Computed values

BEEF-vdW run on RhSn2 [Fddd] (remark: doubtful: it includes the strain energy of another functional's geometry) finished: ΔE_f = -0.3 eV atom⁻¹
DFT (r2SCAN) run on CaCu₃Si₂ [P6/mmm] finished: ΔE_f = -0.2 eV atom⁻¹
TM run on FrKLaAgCl₆ [F4̄3m] finished: ΔE_f = -1.9 eV atom⁻¹
MS-B86bl run on V₂Rh₃Pt [Cmmm] (remark: doubtful: it includes the strain energy of another functional's geometry) finished: ΔE_f = -0.5 eV atom⁻¹
SCAN run on TlInF₆ [R3̄] (remark: doubtful: it includes the strain energy of another functional's geometry) finished: ΔE_f = -2.3 eV atom⁻¹
r²SCAN+rVV10 run on GaNF [C2/m] finished: ΔE_f = -1.1 eV atom⁻¹
DFT (r2SCAN) run on CaInBr₆ [Fm3̄m] finished: ΔE_f = -1.3 eV atom⁻¹
DFT (LDA) run on Fe2InSi [P4/mmm], spins ferromagnetic (remark: doubtful: it includes the strain energy of another functional's geometry) finished: ΔE_f = -0.2 eV atom⁻¹
rev-vdW-DF2 run on Ti3S5Se [P3m1] finished: ΔE_f = -1.3 eV atom⁻¹
vdW-DF-C09 run on Ta₂GaGe [P6₃/mmc] finished: ΔE_f = 0.1 eV atom⁻¹
PET-MAD-S 1.6 (machine-learned potential) run on Cs₃PoF [Pm3̄m] finished: ΔE_f = -1.9 eV atom⁻¹
r²SCAN+D3(BJ) run on CuSnS₃ [R3̄] finished: ΔE_f = -0.3 eV atom⁻¹
hybrid DFT (HSE06) run on SnBi2HfO6 [R3] finished: ΔE_f = -1.8 eV atom⁻¹
PET-OMat-S (machine-learned potential) run on Ge₂Si₂C [Imm2] finished: ΔE_f = 0.4 eV atom⁻¹
hybrid DFT (HSE06) run on Ga₄NAs₃ [Pmm2] (remark: doubtful: it includes the strain energy of another functional's geometry) finished: ΔE_f = -0.3 eV atom⁻¹
MACE-MPA-0 (machine-learned potential) run on Fe₆BGe₂ [P6̄2m] finished: ΔE_f = -0.1 eV atom⁻¹
PET-MAD-S 1.6 (machine-learned potential) run on In₄N₂PAs [Amm2] finished: ΔE_f = -0.1 eV atom⁻¹
hybrid DFT (HSE06) run on TaMoIrRh [Pmmm] finished: ΔE_f = -0.5 eV atom⁻¹
DFT-PBEsol run on Sn2Pb3Si3 [Amm2] finished: ΔE_f = 0.3 eV atom⁻¹
r²SCAN+rVV10 run on Ge₄SiC₅ [R3m] finished: ΔE_f = 0.8 eV atom⁻¹
OFR2 run on WMg₆ [Fm3̄m] finished: ΔE_f = 0.3 eV atom⁻¹
DFT-PBEsol run on HfCu2Zn [P4/mmm] finished: ΔE_f = -0.1 eV atom⁻¹
MS2 run on TaPt₃ [Pm3̄m] finished: ΔE_f = -0.6 eV atom⁻¹
MACE-MPA-0 (machine-learned potential) run on CoFe3N4 [Pc] finished: ΔE_f = 0.0 eV atom⁻¹